First-principles data

Sr4IBr7 in Cm, no. 8
functional: r2SCAN
volume: 39.4 Å³ per atom

AlGaInAs3 in P3m1, no. 156
functional: PBE
formation energy: -0.34 eV per atom

HfTiCN in P4/mmm, no. 123
functional: PBE
elastic constant C13: 109.9 GPa
elastic constant C33: 508.7 GPa
elastic constant C44: 170.2 GPa

K2IrMoO6 in P4/mmm
functional: r2SCAN
magnetic moment: 0.10 μB per atom

AlB3N2P2 in P3m1, no. 156, at 1.5 GPa
functional: r²SCAN+rVV10
density of states within about 0.2 eV of the Fermi level: 0.150 states/eV per atom

AlGaAsSb in Pmm2, no. 25, -1% biaxial strain in the (001) plane
functional: LDA
volume: 24.8 Å³ per atom

WZnF6 in R-3, no. 148
functional: PBE
calculated band gap: 0.00 eV

TaHfO4 in P4/mmm, no. 123
functional: PBE
density of states within about 0.2 eV of the Fermi level: 0.729 states/eV per atom

AlLaSc2O6 in R3, no. 146, on the lattice of Sc2InAlO6
functional: PBE0
calculated smallest direct gap: 6.971 eV

TaNbV2O10 in Pm
functional: PBEsol
transverse speed of sound in a polycrystal: 3.097 km/s
elastic Debye temperature: 441.9 K

InAl3N4 in P3m1, at 15 GPa
functional: PBEsol
volume: 10.8 Å³ per atom

Nb2SiC in P4/mmm, no. 123
functional: PBE+SOC
density of states within about 0.2 eV of the Fermi level: 0.529 states/eV per atom
mean Fermi velocity: 5.620 10⁵ m/s

Hf4CN3 in R-3m, no. 166
functional: r²SCAN+rVV10
density of states within about 0.2 eV of the Fermi level: 0.260 states/eV per atom

WS3 in I4/mcm, no. 140, at 3 GPa
functional: rev-vdW-DF2
density of states within about 0.4 eV of the Fermi level: 0.267 states/eV per atom
enthalpy relative to the P4/nmm structure: -324.3 meV/atom

TiPtTe4 in P2/m, at 6 GPa
functional: vdW-DF2
density of states within about 0.2 eV of the Fermi level: 0.530 states/eV per atom
spin polarisation near the Fermi level: 21.01 %
largest spin moment on one atom: 0.185 μB

SnAuAg2 in Pm, no. 6
functional: PBEsol
formation energy: -0.08 eV per atom